Computed values

At the SevenNet-0+D3(BJ) (machine-learned potential) level, SbAs3O4F4 (space group P1) shows an E$_{f}$ of -1.67 eV per atom.